Calculated properties

| Compound | Space group | System | Functional | Remark | Result |
|---|---|---|---|---|---|
| CaCuOS | Pmmm | at 4.5 GPa | DFT-PBE | - | ⟨vF⟩ 6.007 10⁵ m/s |
| rock-salt TiN | Fm-3m | - | DFT-PBE | doubtful | ⟨vF⟩ 7.023 10⁵ m/s |
| Pd3Ge | Pm-3m | - | revTPSS | - | ⟨vF⟩ 2.517 10⁵ m/s |
| TiNbN2 | P4/mmm | at the lattice parameters of ZrNbN2 | DFT-PBE | doubtful | ⟨vF⟩ 6.693 10⁵ m/s |
| hcp palladium | P63/mmc | - | DFT-PBE | doubtful | ⟨vF⟩ 2.192 10⁵ m/s |
| ordered In0.5Ga0.5S | P4/mmm | - | DFT-PBE | doubtful | ⟨vF⟩ 7.677 10⁵ m/s |
| ordered EuSe0.5Te0.5 | P4/mmm | - | DFT-PBEsol | - | ⟨vF⟩ 1.446 10⁵ m/s; largest atomic spin magnetic moment 6.589 μB |
| Co2BeGa | Fm-3m | at the lattice parameters of Co2MnGa | DFT-PBE | - | ⟨vF⟩ 3.981 10⁵ m/s; largest atomic spin magnetic moment 0.000 μB |
| InSn3 | Fm-3m | +1.6% [111] uniaxial strain | DFT (LDA) | doubtful | ⟨vF⟩ 10.56 10⁵ m/s |
| B2 cobalt aluminide | Pm-3m | - | revTPSS | doubtful | ⟨vF⟩ 2.932 10⁵ m/s |
| L12 AuAg3 | Pm-3m | - | DFT (r2SCAN) | doubtful | ⟨vF⟩ 11.05 10⁵ m/s |
| ordered YTe0.5Se0.5 | R-3m | - | DFT-PBEsol | doubtful | ⟨vF⟩ 4.721 10⁵ m/s |
| L12 NaPb3 | - | - | DFT-PBEsol | doubtful | ⟨vF⟩ 6.060 10⁵ m/s |
| CuGaAsCl | R3m | - | r2SCAN+D3(BJ) | - | ⟨vF⟩ 3.913 10⁵ m/s |
| Ag2NiAl | P3m1 | at 2.5 GPa | rev-vdW-DF2 | doubtful | ⟨vF⟩ 5.607 10⁵ m/s |
| Ni3Si | Pm-3m | at 5 GPa | revPBE | - | ⟨vF⟩ 1.645 10⁵ m/s |